PdAu in R-3m, neutral Au vacancy, 32-atom cell, Pd-rich by PBE => formation energy 1.02 eV
vacancy-ordered double perovskite Rb2WCl6 in Fm-3m, neutral W interstitial, 36-atom cell, from the pure elements by r²SCAN => formation energy 3.56 eV
Ga$_3$InGeO$_8$ in P1, neutral oxygen self-interstitial, 26-atom cell, from the pure elements by PBE+D3(BJ) (remark: doubtful: it includes the strain energy of another functional's geometry) => formation energy 1.73 eV
Cd$_2$AsP$_3$ in C2, neutral copper interstitial defect, 24-atom cell, from the pure elements by PBE (remark: doubtful: it includes the strain energy of another functional's geometry) => formation energy 0.98 eV
Al$_5$GaN$_6$ in Cm, neutral hydrogen interstitial defect, 36-atom cell, from the pure elements by r2SCAN+D3(BJ) (remark: doubtful: it includes the strain energy of another functional's geometry) => formation energy 3.32 eV
Pd$_2$LiSb in Fm-3m, neutral lithium antisite on the palladium site, 32-atom cell, from the pure elements by LDA (remark: doubtful: it includes the strain energy of another functional's geometry) => formation energy -0.32 eV
MnCdSSe in R3m, neutral selenium vacancy, 32-atom cell, from the pure elements by PBEsol => formation energy 2.28 eV
chalcopyrite CuAlS2 in I-42d, neutral S vacancy, 32-atom cell, from the pure elements by PBE (remark: doubtful: it includes the strain energy of another functional's geometry) => formation energy 3.30 eV